Compound & Space group & Case & Functional & Remark & Result \\
\hline
Ba$_2$LaTaO$_6$ & No. 148 & +2.4% biaxial strain in the (10-10) plane, other dimensions held & DFT-PBEsol & - & strain-induced change in total energy 15.04 meV per atom; avg. in-plane stress (+ = tension) 6.129 GPa \\
Ca2AuCuP2 & P-6m2 & +0.5% biaxial strain in the (10-10) plane & SevenNet-0 (machine-learned potential) & - & strain-induced change in total energy 0.264 meV per atom; avg. in-plane stress (+ = tension) 0.420 GPa \\
Ga$_9$NAs$_8$ & No. 157 & +0.8% biaxial strain in the (10-10) plane & DFT-PBEsol & - & strain-induced change in total energy 1.247 meV per atom; avg. in-plane stress (+ = tension) 1.216 GPa \\
GaAlN$_2$ & No. 129 & +1.6% biaxial strain in the (001) plane, other dimensions held & DFT-PBEsol & - & strain-induced change in total energy 7.115 meV per atom; avg. in-plane stress (+ = tension) 8.346 GPa \\
Cs$_2$Cd$_2$SSe$_2$ & No. 12 & +2% biaxial strain in the (100) plane & DFT (LDA) & - & strain-induced change in total energy 3.308 meV per atom; avg. in-plane stress (+ = tension) 0.816 GPa \\
wurtzite gallium nitride & No. 186 & +1.2% uniaxial strain along [1-100] & Stillinger-Weber (force field) & - & strain-induced change in total energy 1.441 meV per atom; stress along the uniaxial loading direction (positive for tension) 3.357 GPa \\
magnesium telluride & No. 225 & +3% biaxial strain in the (111) plane & LAK & - & strain-induced change in total energy 15.37 meV per atom; avg. in-plane stress (+ = tension) 2.862 GPa \\
Ba$_2$CuO$_2$F & No. 166 & +2% biaxial strain in the (0001) plane, other dimensions held & vdW-DF-cx & - & strain-induced change in total energy 6.633 meV per atom; avg. in-plane stress (+ = tension) 2.443 GPa \\
FrKF$_2$ & No. 166 & -1.2% biaxial strain in the (0001) plane & DFT-PBEsol & - & strain-induced change in total energy 0.945 meV per atom; avg. in-plane stress (+ = tension) -0.542 GPa \\
Ag2O3 & Fdd2 & -3% biaxial strain in the (100) plane, other dimensions held & MACE-MPA-0 (machine-learned potential) & - & strain-induced change in total energy 11.57 meV per atom; avg. in-plane stress (+ = tension) -5.021 GPa \\
Al$_2$CS & No. 115 & +6.75% shear strain between [001] and [110] & DFT-r2SCAN & - & strain-induced change in total energy 19.96 meV per atom; shear component of the stress tensor 6.252 GPa \\
LaLuV$_2$O$_8$ & No. 119 & +1% biaxial strain in the (001) plane & rMS-RPBEl & - & strain-induced change in total energy 1.299 meV per atom; avg. in-plane stress (+ = tension) 1.848 GPa \\
manganese telluride & No. 36 & +2.4% biaxial strain in the (100) plane, other dimensions held & SevenNet-0+D3(BJ) (machine-learned potential) & doubtful & strain-induced change in total energy 10.75 meV per atom; avg. in-plane stress (+ = tension) 2.107 GPa \\
B3 beryllium telluride & - & -2.25% uniaxial strain along [110], other dimensions held & DFT-r2SCAN & - & strain-induced change in total energy 4.624 meV per atom; stress along the uniaxial loading direction (positive for tension) -2.941 GPa \\
InGa$_2$BSb$_3$P & No. 8 & +1% biaxial strain in the (010) plane & r2SCAN+D3(BJ)-ATM & - & strain-induced change in total energy 1.831 meV per atom; avg. in-plane stress (+ = tension) 1.118 GPa \\
HfO2 & P42/nmc & +4.5% uniaxial strain along [001] & DFT-PBEsol & - & strain-induced change in total energy 18.10 meV per atom; stress along the uniaxial loading direction (positive for tension) 11.37 GPa \\
Mg$_3$ZnO$_4$ & No. 25 & -1.5% biaxial strain in the (001) plane & rigid-ion Morse (force field) & - & strain-induced change in total energy 2.373 meV per atom; avg. in-plane stress (+ = tension) -2.335 GPa \\
2H-tin disulfide & No. 164 & +1.6% uniaxial strain along [11-20] & PET-OMat-S+D3(BJ) (machine-learned potential) & - & strain-induced change in total energy 1.965 meV per atom; stress along the uniaxial loading direction (positive for tension) 1.659 GPa \\
BaLaS$_2$F & No. 129 & -0.5% biaxial strain in the (100) plane & PET-OMat-S (machine-learned potential) & - & strain-induced change in total energy 0.332 meV per atom; avg. in-plane stress (+ = tension) -0.420 GPa \\
Ga$_3$AlN$_4$ & No. 38 & +3% uniaxial strain along [001] & DFT-PBEsol & - & strain-induced change in total energy 5.423 meV per atom; stress along the uniaxial loading direction (positive for tension) 5.464 GPa \\
CaZr2TeO8 & Cmmm & +3% biaxial strain in the (001) plane, other dimensions held & SevenNet-l3i5+D3(BJ) (machine-learned potential) & - & strain-induced change in total energy 25.36 meV per atom; avg. in-plane stress (+ = tension) 9.676 GPa \\
Ga$_4$N$_3$As & No. 156 & -1.5% biaxial strain in the (10-10) plane & SevenNet-l3i5 (machine-learned potential) & - & strain-induced change in total energy 3.349 meV per atom; avg. in-plane stress (+ = tension) -2.684 GPa \\
Sn$_5$Ge$_2$Si$_3$ & No. 44 & -2.4% biaxial strain in the (100) plane, other dimensions held & MACE-MPA-0 (machine-learned potential) & - & strain-induced change in total energy 14.07 meV per atom; avg. in-plane stress (+ = tension) -3.633 GPa \\
magnesium tantalate & No. 136 & +1.5% biaxial strain in the (001) plane & PET-OMat-S+D3(BJ) (machine-learned potential) & - & strain-induced change in total energy 5.307 meV per atom; avg. in-plane stress (+ = tension) 4.819 GPa \\